cleavage of the Si–Si bond in the Si cluster model Si(SiH$_3$)F$_2$-SiH$_3$ by NH$_3$ in water, extra explicit waters: 3, etchant: 1 M, mechanism: associative by DLPNO-CCSD(T)/CBS//B3LYP-D4 plus ωB97M-V/SMD solvation (remark: this method missed its lab check) => Gibbs energy of the reactant complex relative to the separated reactants (25 °C) 30.4 kJ/mol, Gibbs energy of the first transition state relative to the separated reactants (Si-N forms and Si-O forms, 25 °C) 74.0 kJ/mol, Gibbs energy of the first intermediate relative to the separated reactants (adduct, 25 °C) 49.5 kJ/mol, Gibbs energy of the second transition state relative to the separated reactants (Si-Si breaks, 25 °C) 107.1 kJ/mol, Gibbs energy of the second intermediate relative to the separated reactants (with the bond broken and a new group on the center, 25 °C) 96.5 kJ/mol, Gibbs energy of the product complex relative to the separated reactants (25 °C) -96.0 kJ/mol
the aqueous cleavage of the Si-N bond of Si(NHSiH3)2(OH)-NHSiH3 (a cluster model of silicon nitride) by water (helped by F⁻), 3 further explicit waters, etchant at 1 mol/L, associative path by ωB97M-V/SMD//B3LYP-D4 (remark: this method missed its lab check) => Gibbs energy of the reactant complex relative to the separated reactants (25 °C) 14.6 kJ/mol, Gibbs energy of the first transition state relative to the separated reactants (Si-O forms and H transfer, 25 °C) 87.9 kJ/mol, Gibbs energy of the first intermediate relative to the separated reactants (adduct, 25 °C) 74.9 kJ/mol, Gibbs energy of the second transition state relative to the separated reactants (2 H transfers, 25 °C) 90.1 kJ/mol, Gibbs energy of the second intermediate relative to the separated reactants (adduct, 25 °C) 43.6 kJ/mol, Gibbs energy of the third transition state relative to the separated reactants (Si-N breaks, 25 °C) 43.6 kJ/mol
Si-C bond breaking in the Si(OH)$_3$-C(SiH$_3$)$_3$ model cluster for SiC or SiCO (etch species: OH⁻, solvent: water), extra explicit waters: 3, etchant: 1 M, mechanism: associative by r2SCAN-D4/SMD//B3LYP-D4 (remark: this method missed its lab check) => Gibbs energy of the reactant complex relative to the separated reactants (25 °C) -26.1 kJ/mol, Gibbs energy of the first transition state relative to the separated reactants (Si-O forms, 25 °C) 36.3 kJ/mol, Gibbs energy of the intermediate relative to the separated reactants (adduct, 25 °C) 17.6 kJ/mol, Gibbs energy of the second transition state relative to the separated reactants (Si-C breaks and H transfer, 25 °C) 39.8 kJ/mol, Gibbs energy of the product complex relative to the separated reactants (25 °C) -86.6 kJ/mol
the aqueous cleavage of the Ge-Si bond of Ge(SiH3)F2-SiH3 (a cluster model of SiGe) by HF, 3 further explicit waters, etchant at 1 mol/L, direct path with no adduct by r2SCAN-D4/SMD//B3LYP-D4 (remark: this method missed its lab check) => Gibbs energy of the reactant complex relative to the separated reactants (25 °C) 19.2 kJ/mol, Gibbs energy of the transition state relative to the separated reactants (Ge-F forms, Ge-Si breaks and 3 H transfers, 25 °C) 151.1 kJ/mol, Gibbs energy of the product complex relative to the separated reactants (25 °C) -7.8 kJ/mol
acidic Al–N hydrolysis (cluster: Al(OH)$_2$(H$_2$O)-NHAl(OH)$_2$(H$_2$O), model for: AlN, etchant: aq. H$_3$O⁺), 3 additional explicit water molecules, 1 M etchant, hydrolysis by LC-ωPBE-D3(BJ)/SMD//B3LYP-D4 (remark: this method missed its lab check; includes the metal's uptake of water; the metal may hold too few waters; forms with a further bridge, which can be much lower, were left out) => Gibbs energy of the reactant complex relative to the separated reactants (25 °C) -24.4 kJ/mol, Gibbs energy of the transition state relative to the separated reactants (Al-N breaks, 25 °C) 40.2 kJ/mol, Gibbs energy of the product complex relative to the separated reactants (25 °C) -57.9 kJ/mol
Si-N cleavage reaction in silicon nitride wet etching by aqueous H$_2$PO$_4$⁻ (model cluster Si(NH$_2$)$_3$-NH$_2$), extra explicit waters: 3, etchant: 1 M, mechanism: associative by r2SCAN-D4/SMD//B3LYP-D4 (remark: this method missed its lab check) => Gibbs energy of the reactant complex relative to the separated reactants (25 °C) -1.8 kJ/mol, Gibbs energy of the first transition state relative to the separated reactants (Si-O forms, 25 °C) 25.1 kJ/mol, Gibbs energy of the first intermediate relative to the separated reactants (adduct, 25 °C) -25.3 kJ/mol, Gibbs energy of the second intermediate relative to the separated reactants (adduct, 25 °C) -27.1 kJ/mol, Gibbs energy of the second transition state relative to the separated reactants (Si-N breaks, 25 °C) -17.3 kJ/mol, Gibbs energy of the product complex relative to the separated reactants (25 °C) -98.2 kJ/mol
the aqueous cleavage of the Si-Ge bond of SiH3-GeH3 (a cluster model of SiGe) by water, 3 further explicit waters, in pure water, direct path with no adduct by PBE0-D3(BJ)/SMD//B3LYP-D4 (remark: this method missed its lab check) => Gibbs energy of the reactant complex relative to the separated reactants (25 °C) 20.0 kJ/mol, Gibbs energy of the first transition state relative to the separated reactants (Si-O forms, Si-Ge breaks and 2 H transfers, 25 °C) 100.8 kJ/mol, Gibbs energy of the intermediate relative to the separated reactants (with the bond broken and a new group on the center, 25 °C) 91.7 kJ/mol, Gibbs energy of the product complex relative to the separated reactants (25 °C) -27.5 kJ/mol
aqueous-phase Si–N bond scission by F⁻/NH$_4$⁺ in the SiN_x model cluster Si(NHSiH$_3$)$_2$F-NHSiH$_3$, with 3 extra water molecules treated explicitly, 1 mol L⁻¹ preassembled etchant, via an associative pathway by ωB97M-V/SMD//B3LYP-D4 (remark: this method missed its lab check) => Gibbs energy of the reactant complex relative to the separated reactants (25 °C) 23.6 kJ/mol, Gibbs energy of the first transition state relative to the separated reactants (Si-F forms, 25 °C) 42.7 kJ/mol, Gibbs energy of the first intermediate relative to the separated reactants (adduct, 25 °C) 4.4 kJ/mol, Gibbs energy of the second transition state relative to the separated reactants (H transfer, 25 °C) 25.5 kJ/mol, Gibbs energy of the second intermediate relative to the separated reactants (adduct, 25 °C) 18.8 kJ/mol, Gibbs energy of the third transition state relative to the separated reactants (Si-N breaks, 25 °C) 34.2 kJ/mol
the aqueous cleavage of the Si-N bond of Si(OH)2-NH in the ring Si(OH)2NH(SiH2NH)2 (a cluster model of silicon nitride) by OH⁻, 3 further explicit waters, etchant at 1 mol/L, associative path by r2SCAN-D4/SMD//B3LYP-D4 (remark: this method missed its lab check) => Gibbs energy of the reactant complex relative to the separated reactants (25 °C) -5.2 kJ/mol, Gibbs energy of the first transition state relative to the separated reactants (Si-O forms, 25 °C) 44.2 kJ/mol, Gibbs energy of the intermediate relative to the separated reactants (adduct, 25 °C) 30.2 kJ/mol, Gibbs energy of the second transition state relative to the separated reactants (Si-N breaks and 2 H transfers, 25 °C) 43.6 kJ/mol, Gibbs energy of the product complex relative to the separated reactants (25 °C) -53.2 kJ/mol
Si-N cleavage reaction in silicon nitride wet etching by aqueous HF$_2$⁻ (model cluster Si(NH$_2$)F$_2$-NH$_2$), extra explicit waters: 3, etchant: 1 M, mechanism: associative by r2SCAN-D4/SMD//B3LYP-D4 (remark: this method missed its lab check) => Gibbs energy of the reactant complex relative to the separated reactants (25 °C) 25.2 kJ/mol, Gibbs energy of the first transition state relative to the separated reactants (Si-F forms, 25 °C) 35.5 kJ/mol, Gibbs energy of the first intermediate relative to the separated reactants (adduct, 25 °C) -10.6 kJ/mol, Gibbs energy of the second transition state relative to the separated reactants (2 H transfers, 25 °C) -10.8 kJ/mol, Gibbs energy of the second intermediate relative to the separated reactants (adduct, 25 °C) -44.0 kJ/mol, Gibbs energy of the third transition state relative to the separated reactants (Si-F forms, 25 °C) -13.5 kJ/mol
H$_3$O⁺-assisted cleavage of the Al–O bond by HF in water for the AlF$_2$(H$_2$O)-OAl(OH)$_2$(H$_2$O) cluster model of Al$_2$O$_3$, 3 additional explicit water molecules, 1 M preassociated etchant, incoming ligand binds to the metal first by PBE0-D3(BJ)/SMD//B3LYP-D4 (remark: this method missed its lab check; includes the metal's uptake of water; the metal may hold too few waters; forms with a further bridge, which can be much lower, were left out) => Gibbs energy of the reactant complex relative to the separated reactants (25 °C) -42.4 kJ/mol, Gibbs energy of the first transition state relative to the separated reactants (Al-F forms, 25 °C) -6.9 kJ/mol, Gibbs energy of the intermediate relative to the separated reactants (with the bond whole and a new group other than water on the metal, 25 °C) -65.7 kJ/mol, Gibbs energy of the second transition state relative to the separated reactants (Al-O breaks, 25 °C) -27.5 kJ/mol, Gibbs energy of the product complex relative to the separated reactants (25 °C) -48.2 kJ/mol
the aqueous cleavage of the Ge-Si bond of GeH(SiH3)2-SiH3 (a cluster model of SiGe) by F⁻, 3 further explicit waters, etchant at 1 mol/L, direct path with no adduct by ωB97M-V/C-PCM//B3LYP-D4 (remark: this method missed its lab check) => Gibbs energy of the reactant complex relative to the separated reactants (25 °C) 44.3 kJ/mol, Gibbs energy of the first transition state relative to the separated reactants (Ge-F forms, Ge-O forms and Ge-Si breaks, 25 °C) 175.6 kJ/mol, Gibbs energy of the intermediate relative to the separated reactants (with the bond broken and a new group on the center, 25 °C) 167.4 kJ/mol, Gibbs energy of the second transition state relative to the separated reactants (H transfer, 25 °C) 171.0 kJ/mol, Gibbs energy of the product complex relative to the separated reactants (25 °C) 60.2 kJ/mol
aqueous oxidation of the Ge-Ge bond of Ge(GeH3)(SiH3)(OH)-GeH3 (a cluster model of SiGe) by peracetic acid, one-step oxidation, [etchant] = 1 M, 3 extra explicit H2O by PBE0-D3(BJ)/SMD//B3LYP-D4 (remark: this method missed its lab check) => Gibbs energy of the reactant complex relative to the separated reactants (25 °C) 14.6 kJ/mol, Gibbs energy of the transition state relative to the separated reactants (3 Ge-O bonds form, Ge-Ge breaks and O-O breaks, 25 °C) 114.2 kJ/mol, Gibbs energy of the product complex relative to the separated reactants (25 °C) -340.6 kJ/mol
H$_3$O⁺-assisted cleavage of the Si–N bond of Si(OH)$_2$F-NHSiH$_3$ (a Si3N4 model cluster) by HF in water, with 3 extra water molecules treated explicitly, 1 mol L⁻¹ preassembled etchant, via an associative pathway by ωB97M-V/C-PCM//B3LYP-D4 (remark: this method missed its lab check) => Gibbs energy of the reactant complex relative to the separated reactants (25 °C) 30.8 kJ/mol, Gibbs energy of the first transition state relative to the separated reactants (Si-F forms and H transfer, 25 °C) 35.8 kJ/mol, Gibbs energy of the intermediate relative to the separated reactants (adduct, 25 °C) -24.1 kJ/mol, Gibbs energy of the second transition state relative to the separated reactants (Si-N breaks, 25 °C) -3.8 kJ/mol, Gibbs energy of the product complex relative to the separated reactants (25 °C) -75.1 kJ/mol
the aqueous cleavage of the Ti-O bond of Ti(OH)3-OTi(OH)3 (a cluster model of TiO2) by F⁻, 3 further explicit waters, etchant at 1 mol/L, a path on which the metal first binds the new group by r2SCAN-D4/SMD//B3LYP-D4 (remark: this method missed its lab check; includes the metal's uptake of water; the metal may hold too few waters; forms with a further bridge, which can be much lower, were left out) => Gibbs energy of the reactant complex relative to the separated reactants (25 °C) -5.2 kJ/mol, Gibbs energy of the first transition state relative to the separated reactants (Ti-F forms, 25 °C) 7.7 kJ/mol, Gibbs energy of the intermediate relative to the separated reactants (with the bond whole and a new group other than water on the metal, 25 °C) -22.2 kJ/mol, Gibbs energy of the second transition state relative to the separated reactants (Ti-O breaks, 25 °C) 20.0 kJ/mol, Gibbs energy of the product complex relative to the separated reactants (25 °C) 10.9 kJ/mol
acid hydrolysis of the Si-O bond in Si(CH$_3$)$_3$-OSi(CH$_3$)$_3$ by aqueous H$_3$O⁺, adduct-free direct pathway, 1 M etchant, 3 added explicit waters by LC-ωPBE-D3(BJ)/SMD//B3LYP-D4 (remark: this method missed its lab check; probably too high, as the hydronium must stay beside the bond) => Gibbs energy of the reactant complex relative to the separated reactants (25 °C) 28.4 kJ/mol, Gibbs energy of the product complex relative to the separated reactants (25 °C) 45.8 kJ/mol
aqueous cleavage of the Ge-H bond of GeH(GeH3)2-H (a cluster model of germanium) by HF with H3O⁺, direct reaction with 1 M pre-associated etchant without forming an adduct, 3 extra explicit solvent waters by ωB97M-V/C-PCM//B3LYP-D4 (remark: this method missed its lab check) => Gibbs energy of the reactant complex relative to the separated reactants (25 °C) 63.5 kJ/mol, Gibbs energy of the transition state relative to the separated reactants (Ge-F forms, Ge-H breaks and 3 H transfers, 25 °C) 148.6 kJ/mol, Gibbs energy of the product complex relative to the separated reactants (25 °C) 22.5 kJ/mol
wet chemical oxidation of the Ge-Si bond in SiGe (cluster model GeH$_2$(SiH$_3$)-SiH$_3$) by HO$_2$⁻ in water, stepwise oxidative pathway, 1 M etchant, 3 added explicit waters by DLPNO-CCSD(T)/CBS//B3LYP-D4 plus ωB97M-V/SMD solvation (remark: this method missed its lab check) => Gibbs energy of the reactant complex relative to the separated reactants (25 °C) 15.9 kJ/mol, Gibbs energy of the first transition state relative to the separated reactants (Si-O forms, 25 °C) 38.1 kJ/mol, Gibbs energy of the intermediate relative to the separated reactants (with the bond whole, 25 °C) 14.0 kJ/mol, Gibbs energy of the second transition state relative to the separated reactants (Ge-O forms, Ge-Si breaks and O-O breaks, 25 °C) 33.6 kJ/mol, Gibbs energy of the product complex relative to the separated reactants (25 °C) -422.1 kJ/mol
the aqueous cleavage of the Sn-O bond of Sn(OH)3-OSn(OH)3 (a cluster model of SnO2) by F⁻, 3 further explicit waters, etchant at 1 mol/L, a path on which the metal first binds the new group by ωB97M-V/SMD//B3LYP-D4 (remark: this method missed its lab check; includes the metal's uptake of water; the metal may hold too few waters; forms with a further bridge, which can be much lower, were left out) => Gibbs energy of the reactant complex relative to the separated reactants (25 °C) -66.9 kJ/mol, Gibbs energy of the first transition state relative to the separated reactants (Sn-F forms and 2 H transfers, 25 °C) -31.1 kJ/mol, Gibbs energy of the intermediate relative to the separated reactants (with the bond whole and a new group other than water on the metal, 25 °C) -53.0 kJ/mol, Gibbs energy of the second transition state relative to the separated reactants (Sn-O breaks, 25 °C) -50.0 kJ/mol, Gibbs energy of the product complex relative to the separated reactants (25 °C) -77.0 kJ/mol
aqueous Al(OH)$_2$(H$_2$O)-OAl(OH)$_2$(H$_2$O) + OH⁻ reaction (Al–O cleavage, Al$_2$O$_3$ cluster model), 3 additional explicit water molecules, 1 M etchant, hydrolysis by ωB97M-V/SMD//B3LYP-D4 (remark: this method missed its lab check; includes the metal's uptake of water; the metal may hold too few waters; forms with a further bridge, which can be much lower, were left out) => Gibbs energy of the reactant complex relative to the separated reactants (25 °C) -61.3 kJ/mol, Gibbs energy of the transition state relative to the separated reactants (Al-O breaks, 25 °C) -32.4 kJ/mol, Gibbs energy of the product complex relative to the separated reactants (25 °C) -47.8 kJ/mol
Si(NHSiH$_3$)$_2$F-NHSiH$_3$ + HCl reaction in water (Si–N bond breaking, silicon nitride cluster model), with 3 extra water molecules treated explicitly, 1 mol L⁻¹ preassembled etchant, via an associative pathway by ωB97M-V/C-PCM//B3LYP-D4 (remark: this method missed its lab check) => Gibbs energy of the reactant complex relative to the separated reactants (25 °C) 34.8 kJ/mol, Gibbs energy of the first transition state relative to the separated reactants (Si-Cl forms, 25 °C) 32.8 kJ/mol, Gibbs energy of the intermediate relative to the separated reactants (adduct, 25 °C) 26.0 kJ/mol, Gibbs energy of the second transition state relative to the separated reactants (Si-N breaks, 25 °C) 47.7 kJ/mol, Gibbs energy of the product complex relative to the separated reactants (25 °C) 0.5 kJ/mol
the aqueous cleavage of the Ge-O bond of Ge(OH)3-OGe(OH)3 (a cluster model of GeO2) by F⁻, 3 further explicit waters, etchant at 1 mol/L, associative path by PBE0-D3(BJ)/SMD//B3LYP-D4 (remark: this method missed its lab check) => Gibbs energy of the reactant complex relative to the separated reactants (25 °C) -5.2 kJ/mol, Gibbs energy of the first transition state relative to the separated reactants (Ge-F forms, 25 °C) 18.4 kJ/mol, Gibbs energy of the intermediate relative to the separated reactants (adduct, 25 °C) -6.2 kJ/mol, Gibbs energy of the second transition state relative to the separated reactants (Ge-O breaks, 25 °C) 47.2 kJ/mol, Gibbs energy of the product complex relative to the separated reactants (25 °C) 1.6 kJ/mol
aqueous cleavage of the Si-Sb bond of SiH2(OH)-SbH2 (a cluster model of antimony-doped silicon) by OH⁻, extra explicit waters: 3, etchant: 1 M, mechanism: associative by ωB97M-V/C-PCM//B3LYP-D4 (remark: this method missed its lab check) => Gibbs energy of the reactant complex relative to the separated reactants (25 °C) -16.5 kJ/mol, Gibbs energy of the first transition state relative to the separated reactants (Si-O forms, 25 °C) 34.8 kJ/mol, Gibbs energy of the first intermediate relative to the separated reactants (adduct, 25 °C) -14.8 kJ/mol, Gibbs energy of the second intermediate relative to the separated reactants (with the bond broken and a new group on the center, 25 °C) -70.7 kJ/mol, Gibbs energy of the third transition state relative to the separated reactants (H transfer, 25 °C) -30.2 kJ/mol, Gibbs energy of the product complex relative to the separated reactants (25 °C) -75.2 kJ/mol
ethylenediamine-assisted hydrolysis of the Si–O bond in SiF$_3$-OSiH$_3$ (SiO$_2$ cluster model) in aqueous solution, extra explicit waters: 3, etchant: 1 M, mechanism: associative by r2SCAN-D4/SMD//B3LYP-D4 (remark: this method missed its lab check) => Gibbs energy of the reactant complex relative to the separated reactants (25 °C) 28.3 kJ/mol, Gibbs energy of the first intermediate relative to the separated reactants (adduct, 25 °C) -57.9 kJ/mol, Gibbs energy of the second transition state relative to the separated reactants (Si-O forms and H transfer, 25 °C) -14.3 kJ/mol, Gibbs energy of the second intermediate relative to the separated reactants (adduct, 25 °C) -48.4 kJ/mol, Gibbs energy of the third transition state relative to the separated reactants (Si-O breaks and H transfer, 25 °C) -16.2 kJ/mol, Gibbs energy of the product complex relative to the separated reactants (25 °C) -58.9 kJ/mol